Simulation summary

At the ωB97X-D3(BJ) level, the transition state of the gas-phase reaction MoCl5 + Si(NH2)(OSiH3)3 → Mo(NH2)Cl4 + SiCl(OSiH3)3 (doublet path; second reactant: a molecular model of an amino group on oxide; surface modeled: silicon oxynitride) shows a Mo-Cl distance (breaking bond) of 2.66 Å, a Mo-Cl Mayer bond order (breaking bond) of 0.44, a Si-N distance (breaking bond) of 2.34 Å, a Si-N Mayer bond order (breaking bond) of 0.38, a Mo-N distance (forming bond) of 1.99 Å and a Mo-N Mayer bond order (forming bond) of 0.97.
According to ωB97X-D3(BJ), the ligand redistribution MoO2Cl2(g) + SiH2Cl2(g) → MoH(O)2Cl(g) + SiHCl3(g) has a Mo-Cl distance (reacting bond in the first reactant) of 2.24 Å, a Mo-Cl Mayer bond order (reacting bond in the first reactant) of 1.00, a Hirshfeld charge on the Mo in the first reactant of 0.89 e, a Si-H distance (reacting bond in the second reactant) of 1.47 Å, a Si-H Mayer bond order (reacting bond in the second reactant) of 0.94 and a Hirshfeld charge on the Si in the second reactant of 0.35 e.
At the ωB97X-V level, the MoCl5 + SiH2Cl2 → Mo(SiHCl2)Cl4 + HCl silylation transition state in the gas phase (reaction path with 2S+1 = 2) shows a Mo-Cl distance (breaking bond) of 2.63 Å, a Mo-Cl Mayer bond order (breaking bond) of 0.63, a H-Si distance (breaking bond) of 1.76 Å, a H-Si Mayer bond order (breaking bond) of 0.26, a Mo-Si distance (forming bond) of 2.85 Å and a Mo-Si Mayer bond order (forming bond) of 0.56.
According to PBE0-D3(BJ), gaseous MoCl has a Mo-Cl distance (centre to ligand) of 2.288 Å, an intrinsic atomic orbital charge on the central Mo of 0.47 e and a Bader charge on the central Mo of 0.62 e.
At the ωB97X-D3(BJ) level, the gas-phase ligand exchange MoBr4 + SiH2Cl2 → MoBr3Cl + SiH2BrCl shows a Mo-Cl distance (new bond in the first product) of 2.22 Å, a Mo-Cl Mayer bond order (new bond in the first product) of 1.13, a Hirshfeld charge on the Mo in the first product of 0.52 e, a Si-Br distance (new bond in the second product) of 2.20 Å, a Si-Br Mayer bond order (new bond in the second product) of 1.18 and a Hirshfeld charge on the Si in the second product of 0.33 e.
At the ωB97X-D3(BJ) level, the gas-phase reaction MoCl5 + cyclo[OSiH2OSiH2] → Mo(OSiH2OSiH2Cl)Cl4 (second reactant: a molecular model of a siloxane ring of two Si; surface modeled: silica) shows a Mo-Cl distance (broken bond, in the product) of 5.41 Å, a Mo-Cl Mayer bond order (broken bond, in the product) of 0.00, a Mo-O distance (new bond in the product) of 1.77 Å, a Mo-O Mayer bond order (new bond in the product) of 1.14, a Si-Cl distance (new bond in the product) of 2.04 Å and a Si-Cl Mayer bond order (new bond in the product) of 1.16.
According to ωB97X-D3(BJ), the gas-phase insertion reaction of SiH2 with MoO2Cl2 giving MoO2(SiH2Cl)Cl (remark: a species has a lower, rearranged form) has a Mo-Cl distance (broken bond, in the product) of 3.63 Å, a Mo-Cl Mayer bond order (broken bond, in the product) of 0.05, a Mo-Si distance (new bond in the product) of 2.54 Å, a Mo-Si Mayer bond order (new bond in the product) of 0.91, a Si-Cl distance (new bond in the product) of 2.06 Å and a Si-Cl Mayer bond order (new bond in the product) of 1.13.
According to ωB97X-D3(BJ), gaseous MoCl2(PMe3)⁺ (quartet, cation of: dichloro(trimethylphosphine)molybdenum) has a Mo-Cl distance (center to ligand) of 2.220 Å, a Mo-P distance of 2.420 Å, a Cl-Mo-Cl angle of 125 degrees and a Cl-Mo-P angle of 95 degrees.